We ran PBEsol on ZrRu2In [Fm-3m] (remark: doubtful: two programs disagree under PBEsol) and found that its electron-phonon coupling strength λ is 0.420.

We ran r2SCAN on V3Rh [Pm-3n] and found that its electron-phonon coupling strength λ is 0.263 and its electronic mean free path at T = 300 K is 6.754 nm.

We ran PBEsol on CaRh2B2 [Fddd] and found that its electron-phonon coupling strength λ is 0.218 and its electronic mean free path at T = 300 K is 10.70 nm.

We ran r2SCAN on IrPtAl2 [Cmme] and found that its electron-phonon coupling strength λ is 0.500 and its electronic mean free path at T = 300 K is 6.128 nm.

We ran PBEsol on NiAs-type titanium arsenide (applied [11-20]–[1-100] shear of +3%) and found that its electron-phonon coupling strength λ is 0.348 and its electronic mean free path at T = 300 K is 3.617 nm.

We ran PBEsol on Ba<sub>2</sub>In<sub>3</sub>Sn [Cm] (remark: doubtful: this method may have relaxed the cell to another structure than the given one) and found that its electron-phonon coupling strength λ is 0.662 and its electronic mean free path at T = 300 K is 3.376 nm.

We ran PBEsol on ZrAuZn2 [Fm-3m] (remark: doubtful: two programs disagree under PBEsol) and found that its electron-phonon coupling strength λ is 0.842.

When Ta<sub>3</sub>Mo<sub>5</sub> [Im-3m] (at the lattice parameters of V<sub>3</sub>Mo<sub>5</sub>) is calculated with PBEsol, the electron-phonon coupling strength λ is 0.243 and the electronic mean free path at T = 300 K is 22.25 nm.

When infinite-layer CaCuO<sub>2</sub> (+0.8% biaxial strain parallel to (110)) is calculated with r2SCAN, the electron-phonon coupling strength λ is 0.119 and the electronic mean free path at T = 300 K is 30.32 nm.

We ran r2SCAN on Ti3W [Immm] and found that its electron-phonon coupling strength λ is 1.052 and its electronic mean free path at T = 300 K is 1.660 nm.

We ran r2SCAN on CaZnAuAl [Cmc2<sub>1</sub>] and found that its electron-phonon coupling strength λ is 0.439 and its electronic mean free path at T = 300 K is 7.969 nm.

We ran PBEsol on CaScZn<sub>4</sub> [F-43m] (at the lattice parameters of CaYZn<sub>4</sub>) and found that its electron-phonon coupling strength λ is 0.417 and its electronic mean free path at T = 300 K is 5.685 nm.

When V<sub>5</sub>Ag [Cmmm] is calculated with r2SCAN, the electron-phonon coupling strength λ is 0.498 and the electronic mean free path at T = 300 K is 3.097 nm.

When Ti<sub>2</sub>Nb<sub>2</sub>CN<sub>3</sub> [Amm2] is calculated with r2SCAN, the electron-phonon coupling strength λ is 1.007 and the electronic mean free path at T = 300 K is 1.948 nm.

We ran r2SCAN on ZrTaGa [Imma] and found that its electron-phonon coupling strength λ is 0.603 and its electronic mean free path at T = 300 K is 2.870 nm.

We ran r2SCAN on SnCu [Cmcm] and found that its electron-phonon coupling strength λ is 0.478 and its electronic mean free path at T = 300 K is 11.50 nm.

We ran r2SCAN on ScMoB<sub>2</sub> [Amm2] and found that its electron-phonon coupling strength λ is 0.315 and its electronic mean free path at T = 300 K is 8.275 nm.

When LaNi [Cmcm] is calculated with r2SCAN, the electron-phonon coupling strength λ is 0.746 and the electronic mean free path at T = 300 K is 2.889 nm.

When body-centered cubic tungsten is calculated with r2SCAN, the electron-phonon coupling strength λ is 0.255 and the electronic mean free path at T = 300 K is 19.45 nm. Measurements on it find an electron–phonon coupling constant of 0.28 (by McMillan's formula).

When CuAg<sub>3</sub> [Pm-3m] (at the lattice parameters of PdAg<sub>3</sub>) is calculated with PBEsol, the electron-phonon coupling strength λ is 0.173 and the electronic mean free path at T = 300 K is 32.48 nm.

When ScHfIr2 [Cmmm] is calculated with r2SCAN, the electron-phonon coupling strength λ is 0.350 and the electronic mean free path at T = 300 K is 12.74 nm.

When La<sub>3</sub>AlO [Pm-3m] (applied [110]–[001] shear of +2.25%) is calculated with r2SCAN, the electron-phonon coupling strength λ is 0.309 and the electronic mean free path at T = 300 K is 8.155 nm.

When Ti2C [Pbcn] is calculated with r2SCAN, the electron-phonon coupling strength λ is 0.492 and the electronic mean free path at T = 300 K is 2.360 nm.

We ran PBEsol on α-tantalum (applied [110]–[001] shear of +2.25%) and found that its electron-phonon coupling strength λ is 0.967 and its electronic mean free path at T = 300 K is 3.589 nm. In experiments on unstrained Ta (Im-3m), the electron–phonon coupling constant is 0.69 (empirical, from tunnelling or Tc measurements).

When La<sub>2</sub>Zn<sub>3</sub>Al [Cm] is calculated with r2SCAN, the electron-phonon coupling strength λ is 0.616 and the electronic mean free path at T = 300 K is 3.127 nm.

When Sr<sub>2</sub>CuGe [Amm2] is calculated with r2SCAN, the electron-phonon coupling strength λ is 0.393 and the electronic mean free path at T = 300 K is 4.840 nm.

When NbSb [P213] is calculated with PBEsol, the electron-phonon coupling strength λ is 0.726 and the electronic mean free path at T = 300 K is 1.842 nm.

We ran r2SCAN on HfNb2Mo3 [Cmmm] and found that its electron-phonon coupling strength λ is 0.702 and its electronic mean free path at T = 300 K is 5.741 nm.

When HfNbMo2 [Pm] (on the lattice of TiNbMo2) is calculated with r2SCAN, the electron-phonon coupling strength λ is 0.638 and the electronic mean free path at T = 300 K is 5.492 nm.

We ran PBEsol on MoGeSi [Imm2] (at the lattice parameters of TiGeSi) and found that its electron-phonon coupling strength λ is 0.912 and its electronic mean free path at T = 300 K is 2.931 nm.

When TaRuRhNi [Pmmm] is calculated with r2SCAN, the electron-phonon coupling strength λ is 0.317 and the electronic mean free path at T = 300 K is 7.499 nm.

When CoCuIn3 [P3m1] (+3% biaxial strain in the (11-20) plane, other dimensions held) is calculated with PBEsol, the electron-phonon coupling strength λ is 0.185 and the electronic mean free path at T = 300 K is 12.94 nm.